Simulation summary

Formula, Case, Theory, Remark, Fraction of holes in layer 3 from the bottom at p = 1×10¹³ cm⁻², Fraction of holes in layer 4 from the bottom at p = 1×10¹³ cm⁻², Fraction of holes in layer 1 from the bottom at p = 0.3×10¹³ cm⁻², Fraction of holes in layer 2 from the bottom at p = 0.3×10¹³ cm⁻², Fraction of holes in layer 3 from the bottom at p = 0.3×10¹³ cm⁻², Fraction of holes in layer 4 from the bottom at p = 0.3×10¹³ cm⁻²
a 4-layer stack of WSe2 in AbA BcB CaC AbA stacking, "sites lettered from the bottom, anions in capitals, doped by two symmetric gates, carriers at 300 K, atoms held fixed", rev-vdW-DF2, not checked against measurements, 0.45, 0.22, 0.04, 0.26, 0.49, 0.21